{"compound": "Hf4CN3", "space_group": "Cmmm", "system": "neutral N vacancy (site 2 of 2), 32-atom cell", "method": "r2SCAN meta-GGA", "density of states within about 0.4 eV of the Fermi level [states/eV per atom]": 0.267}
{"compound": "S₂Se₄Sn₃", "space_group": "P3̄m1, trigonal", "system": "Cl at the Se position (site 1 of 2), 1 in 16", "method": "rev-vdW-DF2", "substitution energy [eV]": -0.97}
{"compound": "FeNiSi₄", "space_group": "R3̄m, rhombohedral", "method": "GGA-PBE", "lattice constant a [Å]": 3.809, "lattice constant c [Å]": 18.74}
{"compound": "h-GaTe", "system": "isolated sheet, 2 layers", "method": "r2SCAN+D3(BJ)", "cleavage energy [J/m²]": 0.25}
{"compound": "MgO₄Sc₂", "space_group": "Fd3̄m, cubic", "system": "neutral Sc vacancy, 28-atom cell", "method": "GGA-PBEsol", "net spin moment of the cell [μB]": 3, "largest spin moment on one atom [μB]": 0.395}
{"compound": "CCr₂Ga MAX phase", "system": "(101̄0) surface plane, 4.9 Å film", "method": "GGA-PBEsol", "work function [eV]": 4.50}
{"compound": "MoN₂Zr", "space_group": "P6̄m2, hexagonal", "system": "(112̄0) surface plane, 4.5 Å film", "method": "GGA-PBE", "mean distance to the nearest neighbour [Å]": 2.055, "distance between the film's outermost nuclei [Å]": 3.048, "shortest distance between two atoms [Å]": 2.025}
{"compound": "CdMg₂O₄Sn", "space_group": "Pm, monoclinic", "system": "neutral O vacancy (next to 1 Cd, 1 Mg and 2 Sn), 32-atom cell, from the pure elements", "method": "DFT-LDA", "remark": "doubtful: it includes the strain energy of another functional's geometry", "formation energy [eV]": 3.70}
{"compound": "Ge₂SSe₂Sn", "space_group": "P3m1, trigonal", "system": "(112̄0) surface plane, 4.0 Å film", "method": "GGA-PBEsol", "surface energy [J/m²]": 0.24}
{"compound": "AsInPt₅", "space_group": "P4/mmm, tetragonal", "system": "neutral Pt antisite on the As site, 28-atom cell, from the pure elements", "method": "GGA-PBE", "formation energy [eV]": 2.10}
{"compound": "ordered Hf₀.₅Ti₀.₅GeSi", "space_group": "F222, orthorhombic", "method": "r2SCAN meta-GGA", "remark": "doubtful: it includes the strain energy of another functional's geometry", "formation energy [eV per atom]": -0.42}
{"compound": "In2GaAlSb4", "space_group": "P3m1", "system": "(11-20) surface, 4.5 Å film", "method": "MACE-MPA-0 (machine-learned potential)", "surface energy [J/m²]": 0.35}